Computed values

With optB86b-vdW, we obtain for Rb2CdZrO4 [I-4] a directionally averaged hole effective mass (harmonic mean) of 3.146 m_e. With r2SCAN+rVV10, we obtain for PbSc2GeO6 [R3] a directionally averaged hole effective mass (harmonic mean) of 2.570 m_e. With r2SCAN, we obtain for trigonal AlY2LuO6 [P3m1] a directionally averaged hole effective mass (harmonic mean) of 1.059 m_e. With HISS, we obtain for monoclinic Sr2Ca2SiGeO8 [C2] (remark: doubtful) a directionally averaged hole effective mass (harmonic mean) of 1.936 m_e. Calculations on trigonal MgCd4ZnSe6 [P3m1] with r2SCAN yield a directionally averaged hole effective mass (harmonic mean) of 0.341 m_e. Calculations on monoclinic ordered Sr0.75Ca0.25O2 [P2] with PBEsol (remark: doubtful) yield a directionally averaged hole effective mass (harmonic mean) of 1.631 m_e. With PBEsol, we obtain for monoclinic MgB2SeS3 [Cm] a directionally averaged hole effective mass (harmonic mean) of 0.549 m_e, a Voigt–Reuss–Hill shear modulus of 22.81 GPa, a polycrystalline Young's modulus (Hill) of 57.14 GPa, a maximum phonon frequency at Γ (simulation cell) of 775.7 cm-1, a mixing energy relative to MgB2S4 and MgB2Se4 in the I4/m structure of 2.501 meV atom⁻¹ and a Poisson's ratio from the Hill-averaged bulk and shear moduli of 0.253. With r2SCAN, we obtain for orthorhombic Ca3Sn2O7 [Cmmm] a directionally averaged hole effective mass (harmonic mean) of 1.099 m_e. Calculations on tetragonal LuMgNO [P4/mmm] with WC yield a directionally averaged hole effective mass (harmonic mean) of 0.242 m_e. With PBEsol, we obtain for NaAlTe2 [P-3m1] a directionally averaged hole effective mass (harmonic mean) of 0.362 m_e, a Voigt–Reuss–Hill shear modulus of 21.23 GPa, a polycrystalline Young's modulus (Hill) of 53.61 GPa, an elastic stiffness c11 of 79.90 GPa and an elastic stiffness c12 of 29.01 GPa. With r2SCAN, we obtain for NaPCO [R-3] a directionally averaged hole effective mass (harmonic mean) of 1.950 m_e. With r2SCAN, we obtain for rhombohedral SnZn4SSe4 [R3m] a directionally averaged hole effective mass (harmonic mean) of 0.436 m_e. Calculations on CsNa4Cl5 [Immm] with r2SCAN (remark: doubtful) yield a directionally averaged hole effective mass (harmonic mean) of 1.073 m_e. Calculations on triclinic W2Mo2SeS7 [P1] with rVV10 yield a directionally averaged hole effective mass (harmonic mean) of 0.759 m_e, a Voigt–Reuss–Hill shear modulus of 35.86 GPa, a polycrystalline Young's modulus (Hill) of 88.94 GPa, a maximum phonon frequency at Γ (simulation cell) of 423.3 cm-1, a mixing energy relative to WMoSe4 and WMoS4 in the Cm structure of 1.545 meV atom⁻¹ and a Poisson's ratio from the Hill-averaged bulk and shear moduli of 0.240. With r2SCAN, we obtain for trigonal Cd4Zn4S5Se3 [P3m1] a directionally averaged hole effective mass (harmonic mean) of 0.427 m_e. With PBEsol, we obtain for rhombohedral BaSrICl3 [R3m] (remark: doubtful) a directionally averaged hole effective mass (harmonic mean) of 1.867 m_e.